At the HSE06 level, Y2C (space group P-3m1) (remark: doubtful: it includes the strain energy of another functional's geometry) shows an energy relative to the R-3m structure of 35.43 meV/atom. According to SOGGA, Ba2STe (space group No. 160) has an energy relative to the R-3m structure of 49.40 meV/atom. At the optB88-vdW level, MgHfN2 (space group Pnma) shows an energy relative to the R-3m structure of 55.75 meV/atom. At the vdW-DF3-opt2 level, boron monoselenide (BSe) (space group No. 225) (remark: doubtful: it includes the strain energy of another functional's geometry) shows an energy relative to the R-3m structure of 1044 meV/atom. At the TM level, Bi2Se2Te (space group No. 160) (remark: doubtful: it includes the strain energy of another functional's geometry) shows an energy relative to the R-3m structure of -40.95 meV/atom. At the PBEsol0 level, silicon phosphide (SiP) (space group No. 160) (remark: doubtful: it includes the strain energy of another functional's geometry) shows an energy relative to the R-3m structure of -0.65 meV/atom. According to PBEsol, silver aluminate (AgAlO2) (space group No. 122) has an energy relative to the R-3m structure of 146.8 meV/atom. At the PET-OMAD-S (machine-learned potential) level, Sr2SeTe (space group No. 160) shows an energy relative to the R-3m structure of 65.98 meV/atom. At the PBEsol+D3(BJ) level, MgCdO2 (space group R3m) shows an energy relative to the R-3m structure of 138.3 meV/atom. According to PET-OMat-S (machine-learned potential), Ba2SeTe (space group P4/mmm) has an energy relative to the R-3m structure of 21.43 meV/atom. According to PET-OMat-S+D3(BJ) (machine-learned potential), SrCaO2 (space group No. 123) has an energy relative to the R-3m structure of 24.99 meV/atom. According to HSE06+D3(BJ), indium monosulfide (InS) (space group No. 216) (remark: doubtful: it includes the strain energy of another functional's geometry) has an energy relative to the R-3m structure of 445.5 meV/atom.